According to MACE-MPA-0 (machine-learned potential), a neutral Y vacancy defect (Vac(Y)) in YTa2N4 (Cmcm, #63) (vs. pure elements, 42 atoms/cell) has an E_f of 3.8 eV.

At the rev-vdW-DF2 level, a sheet of NaH2I (P21/m, #11) (3 monolayers) shows a cleavage energy of 0.1 J m-2.

According to r2SCAN, a sheet of ordered Hf0.5Zr0.5S3 has an ω_max(Γ) of the simulation cell of 541.5 1/cm and an E_mix (reference: ZrS3 and HfS3 sheets of the same type) of 0.751 meV atom⁻¹.

According to TM, La3In2Ga (P-3m1, #164) has a DOS near E_F (about ±0.2 eV) of 0.511 states/eV per atom.

According to PBEsol, a Cd-for-Zr substitution (Cd(Zr)) in ZrSiO4 (I41/amd, #141) (1 out of 6) (remark: doubtful) has a ΔE_sub of 11.7 eV.

At the PBEsol level, the (11-20) surface of Ru2IrCo4 (R3m) (5.2 Å film) shows a magnetic moment of 0.9 μB/atom.

At the MACE-MPA-0 (machine-learned potential) level, the (101) surface of Pd5Ni (P4/mmm) (10.6 Å film) shows a specific surface energy of 1.7 J m-2.

At the r2SCAN+rVV10 level, a Sn-for-vanadium substitution (Sn(V)) in CaV2O6 (C2/c, #15) (1 out of 8) shows a cell spin magnetic moment of 1 μ_B and a maximum local spin moment of 0.817 μ_B.

At the PBEsol+U level, a CoVO4(001) slab (C2/m, #12) (17.8 Å thick film) shows an ionization energy of 6.3 eV.

At the LDA level, MnGa2S2Se2 (P1, #1) shows a maximum local spin moment of 4.341 μ_B.

At the r2SCAN+D3(BJ) level, Ga2Se5 (C2/m, #12) shows a mean atomic volume of 25 Å^3/atom.

According to WC, ordered Sc2Te1.75Se1.25 (P1, #1) has a calculated energy gap of 0.2 eV.

According to HSE06, Hf2Mn3Ga (P63/mmc, #194) (remark: doubtful: it includes the strain energy of another functional's geometry) has an enthalpy of formation of 0.6 eV per atom.

According to MACE-MPA-0 (machine-learned potential), the (10-10) surface of Ti3Ru2Sn3 (P-62m) (6.3 Å film) has a specific surface energy of 1.7 J m-2.

According to N12, a neutral La vacancy defect (Vac(La)) in La3IrIn3Sn2 (P31m, #157) (27-atom simulation cell) has a DOS near E_F (about ±0.4 eV) of 0.523 states/eV per atom.

According to r2SCAN, an Ag-for-Pd substitution (Ag(Pd)) (site 2 of 2) in D022 TaPd3 (I4/mmm, #139) (1 out of 27) has a lattice parameter a of 3.889 Å, a c of 8.058 Å, a mean dopant–neighbour distance over the 12 closest atoms of 2.802 Å and an atomic volume change ΔΩ/Ω_0 of 0.377 %.

At the vdW-DF-cx level, Ba6Mg6AsP5H6 (P31m, #157) shows a calculated energy gap of 1.9 eV.

According to SevenNet-l3i5+D3(BJ) (machine-learned potential), SnPtO4 (C2/m, #12) has a bulk modulus B_0 of 69 GPa.

At the MACE-MPA-0+D3(BJ) (machine-learned potential) level, CuGeO3 (C2/m, #12) (remark: not the ground state) shows an enthalpy of formation of -1.3 eV per atom.

According to rVV10, ZrSnS4 (P21/m, #11) has an electron band mass of 0.75 mₑ.

According to r2SCAN, CaSn2S3 (I4/mmm, #139) has a hole conductivity effective mass (directional harmonic mean) of 0.087 mₑ.

According to r2SCAN+SOC, a Si-for-Ga substitution (Si(Ga)) (site 2 of 3) in ordered Mg0.5Zn1.5LaGa2 (C222, #21) (1 out of 12) has a DOS near E_F (about ±0.4 eV) of 0.303 states/eV per atom.

According to PBEsol, a Pb3SnSSe3(010) slab (Cm, #8) (6.4 Å thick film) has an ionization energy of 4.4 eV.

According to r2SCAN+rVV10, Na2TlPS4 (I-42m, #121) has an enthalpy of formation of -0.9 eV per atom.

At the PET-MAD-S 1.6 (machine-learned potential) level, ordered Ba0.5Sr0.5F (R-3m, #166) shows a mean atomic volume of 28 Å^3/atom.

At the r2SCAN level, GdBi2O4Cl (P4/mmm, #123) shows a maximum local spin moment of 6.883 μ_B.

According to PBEsol, a Mn4ZnGaC2(11-20) slab (P-6m2, #187) (4.3 Å thick film) has a specific surface energy of 2.4 J m-2.

According to HSE06, Ba4PdCuZn2 (P-6m2, #187) (remark: doubtful: it includes the strain energy of another functional's geometry) has an enthalpy of formation of -0.3 eV per atom.

At the mBEEF level, a Mn-for-Li substitution (Mn(Li)) (3-fold site) in Li2TiTeO6 (R3, #146) (1 out of 8) (remark: doubtful: the moment doesn't fit the electron count, so bands are partly filled on this k-mesh) shows a cell spin magnetic moment of 4.889 μ_B and a maximum local spin moment of 4.508 μ_B.

At the r2SCAN+D3(BJ) level, the (110) surface of Rh8Al (I4/mmm) (5.7 Å film) shows a work function of 4.8 eV.

According to PBEsol+SOC, a SmCoGe(100) slab (Pnma, #62) (3.6 Å thick film) (remark: doubtful) has a magnetic moment of 1.7 μB/atom.

According to HLE17, ordered Mg0.25Cd0.75Te (P-43m, #215) has an electron band mass of 0.15 mₑ.